Computed values

Task: estimate the PBEsol result for interstitial B in a heterostructure of monoclinic ZrO2(010) between TiN(001) electrodes carrying 5.5 extra O per square nanometre (N = 9.2×10¹³ cm⁻², 1.2 Å from the electrode's outermost plane at interface 1) (remark: one site in one model).
Answer: ΔN_Bader of the electrode due to the defect (positive for electrons gained) 1.44 and QTAIM atomic charge of B 2.28 e

Task: estimate the PBEsol result for interstitial O in a stack of monoclinic HfO2(010) between W(110) electrodes with 5.6 more O per nm² (N = 9.4×10¹³ cm⁻², 1.3 Å from the electrode's outermost plane at interface 2) (remark: one site in one model).
Answer: ΔN_Bader of the electrode due to the defect (positive for electrons gained) -1.01 and QTAIM atomic charge of O -1.21 e

Task: estimate the LAK result for La_Hf in the Ti3AlC(001)/m-HfO2(001)/Ti3AlC(001) stack (interface 1, 2.8 Å from the electrode's outermost plane, site with 6 O neighbours, 7.5×10¹³ per cm²) (remark: one site in one model).
Answer: ΔN_Bader of the electrode due to the defect (positive for electrons gained) -0.07 and QTAIM atomic charge of La 2.09 e

Q: What does r²SCAN give for a substitutional nitrogen defect (N_O) in a junction of orthorhombic Hf0.5Zr0.5O2 between two W(001) slabs (at interface 1, 1.9 Å away from the last atomic plane of the electrode, bonded to 2×Hf and 1×W, 7.5×10¹³ cm⁻²) (remark: one site in one model)?
A: The ΔN_Bader of the electrode due to the defect (positive for electrons gained) is -0.22, the shortest bond distance from the N atom, to a neighboring W is 1.91 Å and the QTAIM atomic charge of N is -1.61 e.

Q: What does r²SCAN give for interstitial O in the stack Mo(110)/amorphous SiO2/Mo(110), with 1.8 additional O/nm² (N = 8.9×10¹³ cm⁻², 1.4 Å from the electrode's outermost plane at interface 2) (remark: one site in one model)?
A: The ΔN_Bader of the electrode due to the defect (positive for electrons gained) is 0.21, the shortest bond distance from the O atom, to a neighboring Si is 1.62 Å and the QTAIM atomic charge of O is -1.51 e.

Task: estimate the LAK result for substitutional hydrogen at the oxygen site in a monoclinic HfO2(010) capacitor with two Mo(110) electrodes and 5.6 extra oxygen atoms per nm² (at interface 1, 1.8 Å away from the last atomic plane of the electrode, bonded to 2×Hf and 1×Mo, 9.4×10¹³ cm⁻²) (remark: one site in one model).
Answer: ΔN_Bader of the electrode due to the defect (positive for electrons gained) 0.45 and QTAIM atomic charge of H -0.65 e

Task: estimate the HSE06 result for substitutional C at the O site in an amorphous SiO2 stack between Ru(0001) electrodes with 1.1 extra O/nm² (at interface 1, 1.1 Å away from the last atomic plane of the electrode, bonded to 1×Ru and 1×Si, 10.5×10¹³ cm⁻²) (remark: one site in one model; the defect moves or rebonds away from this site; run without spin).
Answer: ΔN_Bader of the electrode due to the defect (positive for electrons gained) -0.01 and QTAIM atomic charge of C -1.29 e

Q: What does PBEsol give for V_O in Mo(110)/a-Al2O3/Mo(110) (site in the amorphous Al2O3 film with 3 Al bonds, 3.3 Å from the electrode's outermost plane at interface 2, 8.9×10¹³ cm⁻²) (remark: one site in one model)?
A: The ΔN_Bader of the electrode due to the defect (positive for electrons gained) is 0.79.

Q: What does r²SCAN give for interstitial H in a stack of orthorhombic Hf0.5Zr0.5O2 between TiN(111) electrodes with 5.6 more O per nm² (N = 6.3×10¹³ cm⁻², 2.2 Å from the electrode's outermost plane at interface 2) (remark: one site in one model)?
A: The ΔN_Bader of the electrode due to the defect (positive for electrons gained) is -0.36, the shortest bond distance from the H atom, to a neighboring Zr is 1.91 Å and the QTAIM atomic charge of H is -0.52 e.

Task: estimate the PBEsol result for La on Hf's site in a stack of amorphous HfO2 and amorphous SiO2 between TiN(001) electrodes with 1.7 more O per nm² (2.9 Å from the outer electrode plane, interface 1 (a-HfO2), nearest neighbours 1 N + 6 O, 8.6×10¹³ per cm²) (remark: one site in one model).
Answer: ΔN_Bader of the electrode due to the defect (positive for electrons gained) -0.45 and QTAIM atomic charge of La 2.00 e

Q: What does r²SCAN give for interstitial O in a stack of amorphous Al2O3 between Pt(111) electrodes (1.5 Å from the electrode's outer plane at interface 2, 9.9×10¹³ per cm²) (remark: one site in one model)?
A: The ΔN_Bader of the electrode due to the defect (positive for electrons gained) is -1.05, the shortest bond distance from the O atom, to a neighboring Al is 1.78 Å and the QTAIM atomic charge of O is -1.17 e.

Q: What does HSE06 give for an extra O atom at an interstitial site in an m-HfO2(010) stack between TiN(001) electrodes that already holds 3.7 more O per nm² (N = 9.4×10¹³ cm⁻², 1.7 Å from the electrode's outermost plane at interface 1) (remark: one site in one model)?
A: The ΔN_Bader of the electrode due to the defect (positive for electrons gained) is -1.06 and the QTAIM atomic charge of O is -1.23 e.

Task: estimate the r²SCAN result for interstitial N in a heterostructure of amorphous SiO2 between TiN(001) electrodes carrying 1.7 extra O per square nanometre (N = 8.6×10¹³ cm⁻², 2.0 Å from the electrode's outermost plane at interface 1) (remark: one site in one model).
Answer: ΔN_Bader of the electrode due to the defect (positive for electrons gained) -1.56, shortest bond distance from the N atom, to a neighboring Si 1.67 Å and QTAIM atomic charge of N -1.66 e

Task: estimate the r²SCAN result for Si on Al's site in a stack of amorphous Al2O3 between W(110) electrodes with 6.2 more O per nm² (site in the amorphous Al2O3 film with 4 O bonds, 3.1 Å from the electrode's outermost plane at interface 1, 8.8×10¹³ cm⁻²) (remark: one site in one model; unstable Bader basins).
Answer: ΔN_Bader of the electrode due to the defect (positive for electrons gained) 0.48 and QTAIM atomic charge of Si 3.33 e

Q: What does LAK give for H on O's site in a stack of amorphous HfO2 between TaN(001) electrodes (1.7 Å from the electrode's outer plane at interface 1, at a site bonded to 3 Hf + 1 Ta, 8.0×10¹³ per cm²) (remark: one site in one model)?
A: The ΔN_Bader of the electrode due to the defect (positive for electrons gained) is 0.51 and the QTAIM atomic charge of H is -0.69 e.

Task: estimate the r²SCAN result for F at the position of one O atom in amorphous HfO2 between Pt(111) electrodes (at interface 1, 2.7 Å away from the last atomic plane of the electrode, bonded to 2×Hf and 1×Pt, 9.9×10¹³ cm⁻²) (remark: one site in one model).
Answer: ΔN_Bader of the electrode due to the defect (positive for electrons gained) 0.44, shortest bond distance from the F atom, to a neighboring Hf 2.08 Å and QTAIM atomic charge of F -0.79 e